Computed values

## ScGeSe₃ (space group R3̄, no. 148)
r2SCAN+rVV10 results
volume: 25 Å3/atom

## CuCdPt₂O₆ (space group Cmmm, no. 65), temperature: 300
r2SCAN+rVV10 results
Γ_4ph/Γ_total of heat-carrying phonons at 300 K (r2SCAN, BTE): 6.5 %
MFP below which phonons contribute 50% of κ_lat at 300 K (r²SCAN, BTE): 133.3 nm

## Ag₂ZnGeS₄ (101) surface (space group P4̄2m, no. 111)
r2SCAN meta-GGA results
γ_surf: 0.5 J/m2

## Y₂GeI₂ (space group R3̄m, no. 166), temperature: 900, carriers: electrons, doping: 19
phonons at Γ and the response to a field (r2SCAN+D4) results
relative permittivity εr (static, AMSET input): 18.4
effective polar phonon energy: 24 meV

## ScHf₂Ir₂PdBiSb₂ (space group Imm2, no. 44)
r2SCAN meta-GGA results
mass per unit volume: 11.62 g/cm^3
energy relative to competing phases: 49 meV/atom
crystal binding energy relative to isolated atoms: 5.67 eV/atom

## Sn8Si4TeSe5S10 (space group P1), (021) surface
r2SCAN meta-GGA results
γ_surf: 0.1 J/m2

## BeSn3RuF4 (space group P-43m)
r2SCAN+rVV10 results
mass per unit volume: 6.03 g/cm^3
crystal binding energy relative to isolated atoms: 4.55 eV/atom

## Pb₃Bi₂Te₆ (103) surface (space group Fddd, no. 70)
r2SCAN+rVV10 results
γ_surf: 0.3 J/m2

## Cu₂ZnGeTe₄ (space group Pc, no. 7), temperature: 600, bands: hse06, carriers: holes, doping: 19
phonons at Γ and the response to a field (r2SCAN+rVV10) results
relative permittivity εr (static, AMSET input): 14.4
effective polar phonon energy: 22 meV

## Cs₂ZnSnTe₄ (space group Cc, no. 9)
r2SCAN+rVV10 results
max. principal κL (300 K, BTE, r2SCAN): 0.28 W/mK

## ordered Ga₀.₅Al₁.₅O₃ (space group R3, no. 146), temperature: 300
HSE06 hybrid DFT results
largest eigenvalue of the κl tensor at 300 K (HSE06 + BTE): 19.32 W/mK
isotopically pure mean κL at 300 K (HSE06, BTE): 18.45 W/mK
relative contribution of four-phonon processes to the scattering of heat-carrying modes at 300 K, from the Boltzmann transport equation with HSE06: 2.6 %
HSE06 BTE mean free path Λ50 at 50% thermal conductivity accumulation at 300 K: 78.5 nm
300 K lattice thermal conductivity (LTC) along a from the Peierls–Boltzmann equation using HSE06: 17.84 W/mK
phononic thermal conductivity κph parallel to the crystallographic b axis at 300 K from the BTE at the HSE06 level: 17.84 W/mK

## Na4Li2GeSbS2 (space group P42/mcm)
vdW-DF3-opt2 results
total magnetic moment per atom: 0.0 μB/atom

## Ni₂Te₃O₈ (space group P1, no. 1)
r2SCAN+U results
calculated Eg (direct): 2.97 eV

## Na2Pb2Te3 (space group R-3m)
r2SCAN+rVV10 results
ΔEf: -0.7 eV/atom

## beta-V₂O₅
r2SCAN+rVV10 results
ε(0): 29
measured: V2O5 (Pmmn): static permittivity = 13.84

## Ti8O13 (space group R-3)
r2SCAN+U results
calculated Eg (direct): 1.05 eV

## InSnO₂ (space group I4mm, no. 107)
r2SCAN, for the best-conducting or the mean polarisation results
ħω at interband Im ε = 1 (best-conducting or mean polarization): 0.91 eV
energy of the lowest-lying plasmon mode for the most conducting or the mean polarization: 1.87 eV

## LiCuSb (100) surface (space group F4̄3m, no. 216)
r2SCAN meta-GGA results
γ_surf: 0.9 J/m2

## Ta8MoGa2Sn (space group C2/c)
r2SCAN meta-GGA results
volume: 17 Å3/atom

## Ga₃GeO₆ (space group Ia3̄, no. 206)
r2SCAN, from the optical spectrum results
plasma frequency of the conduction electrons: 2.11 eV

## KFeS2 (space group Pbca)
r2SCAN meta-GGA results
bulk modulus K: 28 GPa

## La4COBr2 (space group P-3m1)
r2SCAN meta-GGA results
volume: 24 Å3/atom

## BeSiB2N4 (space group Pmn21)
HSE06 hybrid DFT results
ΔEf: -1.2 eV/atom

## PtGeS (space group Pca21), temperature: 300, grain: 20
Boltzmann equation in PET-MAD, on a structure that the potential relaxed and DFT didn't results
Tr(κL)/3 at 300 K (BTE, ML interatomic potential): 24.78 W/mK
lattice thermal conductivity along the most conductive direction at 300 K from the Boltzmann transport equation with a machine-learned potential: 27.43 W/mK
smallest eigenvalue of κ_lat (ML potential, phonon BTE, T = 300 K): 20.84 W/mK
max-to-min anisotropy ratio of the phonon thermal conductivity at 300 K from BTE calculations with a machine-learned force field: 1.32
orientation-averaged phonon thermal conductivity at 300 K excluding phonon-isotope scattering (BTE with MLIP force constants): 25.73 W/mK
average phonon linewidth as a percentage of frequency at 300 K from a BTE calculation with a machine learning potential (MLP): 0.30 %

## SrCaNi₂H₆ (space group Fm3̄m, no. 225)
r2SCAN meta-GGA results
bulk modulus K: 94 GPa

## ZrTe2Br5 (space group C2/m)
r2SCAN+rVV10 results
mass per unit volume: 4.54 g/cm^3
energy relative to competing phases: 3 meV/atom
crystal binding energy relative to isolated atoms: 3.35 eV/atom

## KNaGa2Bi2Sb6 (space group Pmn21), (001) surface
r2SCAN+rVV10 results
remark: may be polar
γ_surf: 0.5 J/m2

## Zn₂AsBr (space group I4̄2d, no. 122)
HSE06+D3 results
calculated Eg (direct): 2.28 eV
calculated band-gap energy (incl. SOC): 2.16 eV
mass per unit volume: 4.89 g/cm^3
energy relative to competing phases: 42 meV/atom

## Co₃Ge₂Si (space group P6̄, no. 174)
r2SCAN meta-GGA results
total magnetic moment per atom: 0.0 μB/atom

## PbVO3 (space group P21/m)
r2SCAN+U results
bulk modulus K: 52 GPa

## CsMgBi (201) surface (space group P2₁3, no. 198)
r2SCAN meta-GGA results
γ_surf: 0.3 J/m2

## K2Cu2(SeO3)3 (space group P21/c)
r2SCAN+U results
ΔEf: -1.2 eV/atom